formula, space group, case, method, remark, result
VPtGa, Cmcm, -4.5% uniaxial strain along [010], DFT-PBEsol, doubtful, strain energy 22.38 meV/atom
ZrSi2, Cmcm, +1.5% uniaxial strain along [100], DFT-r2SCAN, -, "strain energy 2.419 meV/atom; σ (uniaxial, tension positive) 3.068 GPa"
CrCoPt2, No. 123, +3% (001) biaxial strain, MACE-MPA-0 (machine-learned potential), -, strain energy 23.31 meV/atom; mean in-plane stress σ_∥ (positive = tensile) 8.092 GPa
MoNi3, Pmmn, +2.4% biaxial strain in the (001) plane, MACE-MPA-0 (machine-learned potential), -, strain energy 16.35 meV/atom; mean in-plane stress σ_∥ (positive = tensile) 8.810 GPa
strontium orthovanadate, No. 166, -1.5% [1-100] uniaxial strain, DFT-r2SCAN, -, "strain energy 1.089 meV/atom; σ (uniaxial, tension positive) -1.470 GPa"
MgSc2Fe, No. 123, -1% (001) biaxial strain, HSE12, -, strain energy 2.194 meV/atom; mean in-plane stress σ_∥ (positive = tensile) -1.775 GPa
KNaZn3O4, No. 8, "(001) biaxial strain, ε_∥ = +2.25%, ε_⊥ = 0", DFT-r2SCAN, -, strain energy 7.928 meV/atom; mean in-plane stress σ_∥ (positive = tensile) 4.110 GPa
ordered Ge0.125Si0.875, No. 8, -0.8% (010) biaxial strain, Tersoff (force field), -, strain energy 1.633 meV/atom; mean in-plane stress σ_∥ (positive = tensile) -1.608 GPa
β-tellurium dioxide, No. 61, -4.5% (001) biaxial strain, MACE-MPA-0+D3(BJ) (machine-learned potential), -, strain energy 18.66 meV/atom; mean in-plane stress σ_∥ (positive = tensile) -4.357 GPa
WInO4, No. 65, +2% [010] uniaxial strain, MACE-MPA-0 (machine-learned potential), doubtful: it relaxed to a cell whose proportions differ from the given one's by over 8%, "strain energy 3.225 meV/atom; σ (uniaxial, tension positive) 3.877 GPa"
Ta5W2, No. 12, -1% (001) biaxial strain, PET-OMat-S (machine-learned potential), -, strain energy 2.893 meV/atom; mean in-plane stress σ_∥ (positive = tensile) -2.667 GPa
W4BC, No. 13, "(100) biaxial strain, ε_∥ = +1.5%, ε_⊥ = 0", CHGNet 0.3.0 (machine-learned potential), -, strain energy 9.686 meV/atom; mean in-plane stress σ_∥ (positive = tensile) 7.725 GPa
W, Fd-3m, +0.75% biaxial strain in the (001) plane, EAM (force field), -, strain energy 4.893 meV/atom; mean in-plane stress σ_∥ (positive = tensile) 6.231 GPa
Ca4Se3, No. 166, +1.5% (11-20) biaxial strain, PET-OMAD-S (machine-learned potential), -, strain energy 2.880 meV/atom; mean in-plane stress σ_∥ (positive = tensile) 1.128 GPa
Sn7S2Se2Te3, No. 12, "[100] axis strained by +3%, remaining dimensions unchanged", PET-OMAD-S (machine-learned potential), -, "strain energy 6.863 meV/atom; σ (uniaxial, tension positive) 2.391 GPa"
CsRbNaYCl6, No. 216, -2.4% (001) biaxial strain, DFT (LDA), -, strain energy 8.669 meV/atom; mean in-plane stress σ_∥ (positive = tensile) -2.254 GPa
Na2SrSe2, No. 164, -1% (11-20) biaxial strain, MACE-MPA-0+D3(BJ) (machine-learned potential), -, strain energy 1.139 meV/atom; mean in-plane stress σ_∥ (positive = tensile) -0.691 GPa
CsCl-type iron monoaluminide, -, -2% [110] uniaxial strain, MEAM (force field), -, "strain energy 1.818 meV/atom; σ (uniaxial, tension positive) -2.208 GPa"
LuCo3CuC, No. 191, -0.8% [0001] uniaxial strain, PET-OMat-S (machine-learned potential), -, "strain energy 0.610 meV/atom; σ (uniaxial, tension positive) -2.086 GPa"
ordered Cd0.5Hg0.5Te0.75S0.25, No. 1, -2% [001] uniaxial strain, Stillinger-Weber (force field), -, "strain energy 1.590 meV/atom; σ (uniaxial, tension positive) -0.798 GPa"
Sb2SSeTe, C2/m, "-3% biaxial strain in the (100) plane, other dimensions held", r2SCAN+D3(BJ), -, strain energy 19.35 meV/atom; mean in-plane stress σ_∥ (positive = tensile) -3.875 GPa
Ta4AlW5, No. 123, -1.2% (100) biaxial strain, EAM (force field), -, strain energy 4.702 meV/atom; mean in-plane stress σ_∥ (positive = tensile) -3.740 GPa
SiO2, P6222, +1.2% uniaxial strain along [0001], non-SCC DFTB (tight binding), -, "strain energy 0.577 meV/atom; σ (uniaxial, tension positive) 1.200 GPa"
Ag5Te2Se, C2/c, +2.4% biaxial strain in the (001) plane, DFT-r2SCAN, -, strain energy 4.628 meV/atom; mean in-plane stress σ_∥ (positive = tensile) 1.069 GPa
CoPtPd2Si5, P3m1, +3% uniaxial strain along [0001], HSEsol+SOC, doubtful, strain energy 4.709 meV/atom
Cs2Rh2NiS4, No. 67, -0.8% (001) biaxial strain, DFT-r2SCAN, -, strain energy 0.786 meV/atom; mean in-plane stress σ_∥ (positive = tensile) -0.492 GPa
copper(I) tetracyanoborate, No. 215, +1% (110) biaxial strain, TM, -, strain energy 0.357 meV/atom; mean in-plane stress σ_∥ (positive = tensile) 0.239 GPa
U4Te3O4, No. 139, +3% [001] uniaxial strain, MACE-MPA-0 (machine-learned potential), -, "strain energy 3.683 meV/atom; σ (uniaxial, tension positive) 1.858 GPa"
Rb2Al2PbSn, No. 99, shear strain of +2.25% between the [110] and [001] directions, vdW-DF-C09, -, strain energy 0.442 meV/atom; σ_shear 0.198 GPa
Mg7CdSi4, P-43m, +1.5% shear strain between [110] and [001], DFT-PBEsol, -, strain energy 0.585 meV/atom; σ_shear 0.616 GPa
Ga2AlB2As5, No. 8, -0.5% (010) biaxial strain, MACE-MPA-0 (machine-learned potential), -, strain energy 0.459 meV/atom; mean in-plane stress σ_∥ (positive = tensile) -0.768 GPa
PbGeSi, No. 164, -1.2% (0001) biaxial strain, DFT-HSE06, doubtful, strain energy 1.358 meV/atom